Computed values

crystal	symmetry	case	theory	remark	surface energy [J/m²]
LaAuO	R-3m	(11-20) slab, 8.1 Å thick layer	SCAN+rVV10	doubtful: it includes the strain energy of another functional's geometry	0.90
BaMgAu2Al2	P-3m1	(11-20) slab, 6.7 Å thick layer	HSE06	doubtful: it includes the strain energy of another functional's geometry	0.90